Formula, Symmetry, System, Method, Remark, Result
CS₂, P4₂/mnm, -, HISS, -, calculated smallest direct gap 4.432 eV
MnPd, P4/mmm, at 3 gigapascals, PBEsol+SOC, "not the ground state; doubtful: the average over energy may be far from the value at the Fermi level itself, and can even change the other way", density of states within about 0.2 eV of the Fermi level 0.507 states/eV per atom
CsFeF₆, R3̄, -, WC, -, net magnetic moment 0.38 μB per atom
LaPtAuCd₂, P4/nmm, -, PET-MAD-S 1.6 (machine-learned potential), -, shear modulus (Hill average) 25.13 GPa; Young's modulus (Hill average) 68.46 GPa; elastic constant C11 106.7 GPa; elastic constant C12 78.28 GPa; elastic constant C13 64.60 GPa; elastic constant C33 117.5 GPa
TaVCo₆, Pmm2, -, r²SCAN, doubtful, bulk modulus 202 GPa
ordered GeSe₀.₅Te₀.₅, Pmn2₁, -, DFT-LDA, -, calculated band gap 0.40 eV
TlInS, C2/m, -, HSE, -, calculated band gap 0.00 eV
Ag₇Al₃, C2/m, +0.75% shear deformation between [001] and [010], r²SCAN, -, mean distance to the nearest neighbour 2.785 Å; shortest distance from Al to its first shell of neighbours 2.768 Å; longest distance from Al to its first shell of neighbours 2.974 Å
SbIn₃S₄Te₂, Cm, uniaxially strained by +1.6% along [001], HSE, -, longest distance from Te to its first shell of neighbours 3.021 Å
Fr₂KI₃, P3̄m1, "P3m1 chemical order, 33% hetero-pairs", HSE, -, formation energy -1.67 eV per atom
Be₂SnSiPAs₃, P1, -, PET-OMat-S (machine-learned potential), -, volume 20.3 Å³ per atom
Ba₃SrAu₂O, Cmme, -, r²SCAN, -, calculated band gap 0.00 eV
Cs₂N₃I, P4/mbm, -, PBEsol+D3(BJ), -, formation energy -1.03 eV per atom
SrScS₂, Imma, atomic ordering with C2/m symmetry, PET-OMat-S (machine-learned potential), -, volume 22.3 Å³ per atom
TaCoIr, P63/mmc, -, HISS, without LO-TO splitting, highest zone-center phonon frequency 260 cm⁻¹
NaLi₂AcP₂, P3̄m1, uniaxially strained by +0.8% along [0001], HSE, -, mean transverse strain -0.132 %
Ge2TeS3, C2, +0.5% uniaxial strain along [010], r²SCAN, -, mean electron effective mass 0.77 electron masses
Ga₂SnSi₃O₁₁, P1, -, HSE06+D3(BJ), -, calculated band gap 4.25 eV
SbN₉, R3̄, -, r²SCAN+rVV10, -, calculated band gap 3.19 eV
Ti₃Nb₂C₄, C2/m, "-3.6% equibiaxial strain in (010), other strain components zero", WC, -, density of states within about 0.2 eV of the Fermi level 0.351 states/eV per atom
Ga2Al4Sb3As3, Cm, -, HSE, -, calculated band gap 0.85 eV
Hf₂NbS₃Te₃, P3m1, "-3% equibiaxial strain in (0001), other strain components zero", r²SCAN+D3(BJ), doubtful, energy relative to the unstrained cell 19.42 meV/atom
MnFe₃PdPt₅, Pmm2, lattice fixed to that of MnFe₃PdNi₅, BEEF-vdW, -, net magnetic moment 1.19 μB per atom
La₄Li₄SiGe₃, C2, -, GGA-PBEsol, -, density 5.003 g/cm³; mean distance to the nearest neighbour 2.682 Å; lattice constant a 6.245 Å; lattice constant b 14.12 Å; lattice constant c 6.244 Å; β of the conventional cell 90.02 °